Compound  Symmetry  Case  Theory  Remark  Result
Co2AlGe2  P-3m1  -2% biaxial strain in the (0001) plane  HSE06  -  volume per atom 12.7 A^3/atom
LiIn<sub>2</sub>NbO<sub>6</sub>  R3  -  r2SCAN+D3(BJ)-ATM  -  conduction-band effective mass 0.49 m_0
TaZr<sub>2</sub>S<sub>6</sub>  P-3m1  -  HISS+SOC  -  average DOS within approximately ±0.2 eV of the Fermi level 0.246 states/eV per atom
SrSnS<sub>2</sub>  Pm  -  ωB97X  doubtful  calculated band-gap energy 4.33 eV
AgHg<sub>2</sub>InTe<sub>3</sub>Se  Cm  -  LAK  doubtful: it includes the strain energy of another functional's geometry  enthalpy of formation -0.24 eV/atom
Ta<sub>2</sub>Mo  P-3m1  -  SevenNet-l3i5 (machine-learned potential)  -  softest optical mode frequency at q = 0 (negative if unstable) 97.36 cm^-1
NiPd<sub>3</sub>Zn<sub>4</sub>As<sub>4</sub>  P-43m  -  MACE-MPA-0 (machine-learned potential)  -  Hill-averaged shear modulus G<sub>H</sub> 13.62 GPa; VRH-averaged elastic modulus E 39.03 GPa; highest zone-center phonon frequency of the computed cell 180.9 cm^-1; E<sub>mix</sub> (ref. NiZnAs and PdZnAs, both F-43m) -6.708 meV/atom; polycrystalline Poisson's ratio ν (Hill average) 0.433; longitudinal sound velocity v<sub>l</sub> (polycrystalline) 3.909 km/s
Ti<sub>3</sub>GaB  Pm-3m  -  LDA  -  volume per atom 14.5 A^3/atom
PbGe3  I-42d  on the lattice of SnGe3  v2-sregTM  -  average DOS within approximately ±0.2 eV of the Fermi level 0.039 states/eV per atom
Cd<sub>3</sub>Zn<sub>2</sub>STe<sub>4</sub>  Cm  -  PET-MAD-S 1.6 (machine-learned potential)  without LO-TO splitting  maximum zone-center phonon frequency (no LO-TO splitting) 282 cm^-1
Ru<sub>4</sub>Al<sub>3</sub>Sn  Pmmm  -  PBEsol  without LO-TO splitting  maximum zone-center phonon frequency (no LO-TO splitting) 350 cm^-1
RbSrTlCl6  No. 149  -  MACE-MPA-0 (machine-learned potential)  -  elastic modulus C<sub>44</sub> 2.97 GPa; polycrystalline Poisson's ratio ν (Hill average) 0.320; longitudinal sound velocity v<sub>l</sub> (polycrystalline) 2.195 km/s; transverse sound velocity v<sub>t</sub> of the polycrystalline aggregate 1.130 km/s; Θ<sub>D</sub> (elastic) 112.6 K